We ran DFT (r2SCAN) on intermetallic ZrCo₂Pt (P4/mmm) and found that its plasma frequency ω_p is 4.03 eV, its Fermi velocity v_F (rms) is 4.02 ×10⁵ m/s, its ρ_0 × λ is 15.0 ×10⁻¹⁶ Ω m², its ω_p,min is 3.78 eV, its largest principal plasma frequency is 4.15 eV and its product of bulk resistivity and mean free path (ρ_0λ) along the optimal axis is 14.2 ×10⁻¹⁶ Ω m².

When Sc2NbRu3 (Cmmm) is calculated with DFT (r2SCAN), the plasma frequency ω_p is 5.25 eV, the Fermi velocity v_F (rms) is 7.87 ×10⁵ m/s, the ρ_0 × λ is 14.4 ×10⁻¹⁶ Ω m², the ω_p,min is 4.66 eV, the largest principal plasma frequency is 5.77 eV and the product of bulk resistivity and mean free path (ρ_0λ) along the optimal axis is 11.6 ×10⁻¹⁶ Ω m².

When intermetallic HfRhAl (P6̄2m) is calculated with DFT (r2SCAN), the plasma frequency ω_p is 3.45 eV, the Fermi velocity v_F (rms) is 3.77 ×10⁵ m/s, the ρ_0 × λ is 17.8 ×10⁻¹⁶ Ω m², the ω_p,min is 2.55 eV, the largest principal plasma frequency is 4.76 eV and the product of bulk resistivity and mean free path (ρ_0λ) along the optimal axis is 10.4 ×10⁻¹⁶ Ω m².

We ran DFT (r2SCAN) on Zr₅BBi₃ (P6₃/mcm) and found that its plasma frequency ω_p is 2.27 eV, its Fermi velocity v_F (rms) is 3.69 ×10⁵ m/s, its ρ_0 × λ is 37.5 ×10⁻¹⁶ Ω m², its ω_p,min is 1.94 eV, its largest principal plasma frequency is 2.81 eV and its product of bulk resistivity and mean free path (ρ_0λ) along the optimal axis is 24.6 ×10⁻¹⁶ Ω m².

When intermetallic HoNiSn (P6̄2m) is calculated with DFT (r2SCAN), the plasma frequency ω_p is 2.96 eV, the Fermi velocity v_F (rms) is 4.30 ×10⁵ m/s, the ρ_0 × λ is 24.8 ×10⁻¹⁶ Ω m², the ω_p,min is 2.47 eV, the largest principal plasma frequency is 3.74 eV and the product of bulk resistivity and mean free path (ρ_0λ) along the optimal axis is 14.7 ×10⁻¹⁶ Ω m².

We ran DFT (r2SCAN) on lanthanum cobalt boride (LaCo₂B₆) (Immm) and found that its plasma frequency ω_p is 2.80 eV, its Fermi velocity v_F (rms) is 3.08 ×10⁵ m/s, its ρ_0 × λ is 20.9 ×10⁻¹⁶ Ω m², its ω_p,min is 1.62 eV, its largest principal plasma frequency is 3.72 eV and its product of bulk resistivity and mean free path (ρ_0λ) along the optimal axis is 13.0 ×10⁻¹⁶ Ω m².

We ran DFT (r2SCAN) on calcium copper zinc germanide (CaCuZnGe₂) (I4̄m2) and found that its plasma frequency ω_p is 4.89 eV, its Fermi velocity v_F (rms) is 9.35 ×10⁵ m/s, its ρ_0 × λ is 19.6 ×10⁻¹⁶ Ω m², its ω_p,min is 4.21 eV, its largest principal plasma frequency is 5.20 eV and its product of bulk resistivity and mean free path (ρ_0λ) along the optimal axis is 17.9 ×10⁻¹⁶ Ω m².

We ran DFT (r2SCAN) on barium niobium sulfide (BaNb₃S₆) (P6₃/mcm) and found that its plasma frequency ω_p is 1.93 eV, its Fermi velocity v_F (rms) is 3.04 ×10⁵ m/s, its ρ_0 × λ is 40.7 ×10⁻¹⁶ Ω m², its ω_p,min is 0.35 eV, its largest principal plasma frequency is 2.35 eV and its product of bulk resistivity and mean free path (ρ_0λ) along the optimal axis is 27.6 ×10⁻¹⁶ Ω m².

We ran DFT (r2SCAN) on Hf2Rh5Pt (Pbam) and found that its plasma frequency ω_p is 5.17 eV, its Fermi velocity v_F (rms) is 5.05 ×10⁵ m/s, its ρ_0 × λ is 9.98 ×10⁻¹⁶ Ω m², its ω_p,min is 4.98 eV, its largest principal plasma frequency is 5.52 eV and its product of bulk resistivity and mean free path (ρ_0λ) along the optimal axis is 9.08 ×10⁻¹⁶ Ω m².

When intermetallic ZrAuZn₂ (F4̄3m) is calculated with DFT (r2SCAN), the plasma frequency ω_p is 5.23 eV, the Fermi velocity v_F (rms) is 7.57 ×10⁵ m/s and the ρ_0 × λ is 13.6 ×10⁻¹⁶ Ω m².

When intermetallic ScPdCuZn (F4̄3m) is calculated with DFT (r2SCAN), the plasma frequency ω_p is 6.19 eV, the Fermi velocity v_F (rms) is 6.77 ×10⁵ m/s and the ρ_0 × λ is 8.92 ×10⁻¹⁶ Ω m².

When Ba3CuAu3 (Imm2) is calculated with DFT (r2SCAN), the plasma frequency ω_p is 3.19 eV, the Fermi velocity v_F (rms) is 4.31 ×10⁵ m/s, the ρ_0 × λ is 23.8 ×10⁻¹⁶ Ω m², the ω_p,min is 2.88 eV, the largest principal plasma frequency is 3.73 eV and the product of bulk resistivity and mean free path (ρ_0λ) along the optimal axis is 19.7 ×10⁻¹⁶ Ω m².

When nickel iridium telluride (Ni₂IrTe₆) (P3̄1m) is calculated with r2SCAN+rVV10, the plasma frequency ω_p is 4.08 eV, the Fermi velocity v_F (rms) is 6.61 ×10⁵ m/s, the ρ_0 × λ is 21.2 ×10⁻¹⁶ Ω m², the ω_p,min is 3.43 eV, the largest principal plasma frequency is 4.37 eV and the product of bulk resistivity and mean free path (ρ_0λ) along the optimal axis is 19.0 ×10⁻¹⁶ Ω m².

When magnesium indium nitride (Mg₃InN) (Pm3̄m) is calculated with DFT (r2SCAN), the plasma frequency ω_p is 5.03 eV, the Fermi velocity v_F (rms) is 7.91 ×10⁵ m/s and the ρ_0 × λ is 15.9 ×10⁻¹⁶ Ω m².

When intermetallic FePd₂Pt₅ (I4/mmm) is calculated with DFT (r2SCAN), the plasma frequency ω_p is 4.76 eV, the Fermi velocity v_F (rms) is 3.81 ×10⁵ m/s, the ρ_0 × λ is 10.1 ×10⁻¹⁶ Ω m², the ω_p,min is 3.72 eV, the largest principal plasma frequency is 5.20 eV and the product of bulk resistivity and mean free path (ρ_0λ) along the optimal axis is 8.85 ×10⁻¹⁶ Ω m².

When MnPdTe3 (Pm) is calculated with r2SCAN+rVV10, the plasma frequency ω_p is 3.26 eV, the Fermi velocity v_F (rms) is 5.02 ×10⁵ m/s, the ρ_0 × λ is 25.5 ×10⁻¹⁶ Ω m², the ω_p,min is 2.85 eV, the largest principal plasma frequency is 3.73 eV and the product of bulk resistivity and mean free path (ρ_0λ) along the optimal axis is 20.7 ×10⁻¹⁶ Ω m².

When cerium cobalt boride (CeCo₄B₄) (P4₂/nmc) is calculated with DFT (r2SCAN), the plasma frequency ω_p is 2.11 eV, the Fermi velocity v_F (rms) is 2.55 ×10⁵ m/s, the ρ_0 × λ is 31.0 ×10⁻¹⁶ Ω m², the ω_p,min is 1.63 eV, the largest principal plasma frequency is 2.31 eV and the product of bulk resistivity and mean free path (ρ_0λ) along the optimal axis is 28.3 ×10⁻¹⁶ Ω m².

We ran DFT (r2SCAN) on TaMnFe4 (F-43m) and found that its plasma frequency ω_p is 3.36 eV, its Fermi velocity v_F (rms) is 3.47 ×10⁵ m/s, its ρ_0 × λ is 16.9 ×10⁻¹⁶ Ω m² and its current spin polarisation P is 23 %.

When lanthanum copper silicide (La₃Cu₂Si₃) (Cmcm) is calculated with DFT (r2SCAN), the plasma frequency ω_p is 1.96 eV, the Fermi velocity v_F (rms) is 2.00 ×10⁵ m/s, the ρ_0 × λ is 27.8 ×10⁻¹⁶ Ω m², the ω_p,min is 1.44 eV, the largest principal plasma frequency is 2.25 eV and the product of bulk resistivity and mean free path (ρ_0λ) along the optimal axis is 21.5 ×10⁻¹⁶ Ω m².

We ran DFT (r2SCAN) on intermetallic Mg₂RhAg (Fm3̄m) and found that its plasma frequency ω_p is 6.62 eV, its Fermi velocity v_F (rms) is 8.61 ×10⁵ m/s and its ρ_0 × λ is 10.1 ×10⁻¹⁶ Ω m².

We ran DFT (r2SCAN) on iron cobalt zinc nitride (Fe₂CoZnN) (P4/mmm) and found that its plasma frequency ω_p is 3.67 eV, its Fermi velocity v_F (rms) is 3.21 ×10⁵ m/s, its ρ_0 × λ is 13.5 ×10⁻¹⁶ Ω m², its ω_p,min is 3.23 eV, its largest principal plasma frequency is 3.87 eV and its product of bulk resistivity and mean free path (ρ_0λ) along the optimal axis is 11.7 ×10⁻¹⁶ Ω m².

When NiPd14Sb (Amm2) is calculated with DFT (r2SCAN), the plasma frequency ω_p is 3.19 eV, the Fermi velocity v_F (rms) is 2.32 ×10⁵ m/s, the ρ_0 × λ is 13.8 ×10⁻¹⁶ Ω m², the ω_p,min is 2.55 eV, the largest principal plasma frequency is 3.64 eV and the product of bulk resistivity and mean free path (ρ_0λ) along the optimal axis is 10.5 ×10⁻¹⁶ Ω m².

When intermetallic TiFeIr₆ (P4/mmm) is calculated with DFT (r2SCAN), the plasma frequency ω_p is 4.36 eV, the Fermi velocity v_F (rms) is 3.74 ×10⁵ m/s, the ρ_0 × λ is 11.1 ×10⁻¹⁶ Ω m², the ω_p,min is 4.05 eV, the largest principal plasma frequency is 4.91 eV and the product of bulk resistivity and mean free path (ρ_0λ) along the optimal axis is 8.85 ×10⁻¹⁶ Ω m².

When Cu₂InTeS₂ (Cc) is calculated with DFT (r2SCAN), the plasma frequency ω_p is 2.36 eV, the Fermi velocity v_F (rms) is 3.05 ×10⁵ m/s, the ρ_0 × λ is 29.3 ×10⁻¹⁶ Ω m², the ω_p,min is 2.00 eV, the largest principal plasma frequency is 2.84 eV and the product of bulk resistivity and mean free path (ρ_0λ) along the optimal axis is 20.2 ×10⁻¹⁶ Ω m².

When ScMgGa (P63/mmc) is calculated with DFT (r2SCAN), the plasma frequency ω_p is 3.28 eV, the Fermi velocity v_F (rms) is 3.50 ×10⁵ m/s, the ρ_0 × λ is 19.4 ×10⁻¹⁶ Ω m², the ω_p,min is 2.92 eV, the largest principal plasma frequency is 3.44 eV and the product of bulk resistivity and mean free path (ρ_0λ) along the optimal axis is 19.1 ×10⁻¹⁶ Ω m².

We ran DFT (r2SCAN) on intermetallic Y₂IrAu (P4/mmm) and found that its plasma frequency ω_p is 6.16 eV, its Fermi velocity v_F (rms) is 7.85 ×10⁵ m/s, its ρ_0 × λ is 10.4 ×10⁻¹⁶ Ω m², its ω_p,min is 6.08 eV, its largest principal plasma frequency is 6.21 eV and its product of bulk resistivity and mean free path (ρ_0λ) along the optimal axis is 10.1 ×10⁻¹⁶ Ω m².

When intermetallic LaSn₅ (Immm) is calculated with DFT (r2SCAN), the plasma frequency ω_p is 5.43 eV, the Fermi velocity v_F (rms) is 8.12 ×10⁵ m/s, the ρ_0 × λ is 15.1 ×10⁻¹⁶ Ω m², the ω_p,min is 4.10 eV, the largest principal plasma frequency is 6.36 eV and the product of bulk resistivity and mean free path (ρ_0λ) along the optimal axis is 12.2 ×10⁻¹⁶ Ω m².

We ran DFT (r2SCAN) on intermetallic Mg₆Rh (Cmcm) and found that its plasma frequency ω_p is 4.92 eV, its Fermi velocity v_F (rms) is 6.57 ×10⁵ m/s, its ρ_0 × λ is 14.4 ×10⁻¹⁶ Ω m², its ω_p,min is 4.02 eV, its largest principal plasma frequency is 5.80 eV and its product of bulk resistivity and mean free path (ρ_0λ) along the optimal axis is 11.2 ×10⁻¹⁶ Ω m².

We ran DFT (r2SCAN) on Mn2FeSi (F-43m) and found that its plasma frequency ω_p is 1.70 eV, its Fermi velocity v_F (rms) is 1.73 ×10⁵ m/s, its ρ_0 × λ is 30.9 ×10⁻¹⁶ Ω m² and its current spin polarisation P is 100 %.

We ran DFT (r2SCAN) on calcium gallium fluoride (CaGaF₆) (Fm3̄m) and found that its plasma frequency ω_p is 1.09 eV, its Fermi velocity v_F (rms) is 0.82 ×10⁵ m/s, its ρ_0 × λ is 36.3 ×10⁻¹⁶ Ω m² and its current spin polarisation P is -100 %.

When intermetallic VZnGa (P4/nmm) is calculated with DFT (r2SCAN), the plasma frequency ω_p is 3.55 eV, the Fermi velocity v_F (rms) is 3.86 ×10⁵ m/s, the ρ_0 × λ is 18.2 ×10⁻¹⁶ Ω m², the ω_p,min is 2.61 eV, the largest principal plasma frequency is 3.93 eV and the product of bulk resistivity and mean free path (ρ_0λ) along the optimal axis is 15.4 ×10⁻¹⁶ Ω m².

When BaCuIn2Ge (I4mm) is calculated with DFT (r2SCAN), the plasma frequency ω_p is 4.15 eV, the Fermi velocity v_F (rms) is 7.48 ×10⁵ m/s, the ρ_0 × λ is 22.9 ×10⁻¹⁶ Ω m², the ω_p,min is 2.45 eV, the largest principal plasma frequency is 4.78 eV and the product of bulk resistivity and mean free path (ρ_0λ) along the optimal axis is 17.9 ×10⁻¹⁶ Ω m².